First-principles data

We ran r²SCAN molecular dynamics on the recoil ejection of TiO from the surface of TiN(100) after 1.4 per nm² N-to-2 O replacements on the bare surface (kick along the outward normal to the group TiO as a whole with ligands that it shared with its neighbours, which has 4 Ti-N and 4 O-Ti bonds to the surface and whose Ti lies 2.24 Å below the highest atom, 0.71 nm² cell at 0 K, one trajectory after a recoil of 12.45 eV) and found that its peak force opposing TiO ejection is 5.86 eV/Å, its TiO displacement along the outward normal at peak force is 1.37 angstrom, its off-normal angle of the TiO trajectory as it gets clear of the surface is 11 degrees, its lateral KE of the ejected TiO as it comes clear is 0.01 eV, its KE_rot + KE_vib of TiO as it clears the surface is 0.31 eV and its lattice kinetic energy as the departing TiO clears the slab is 1.43 eV.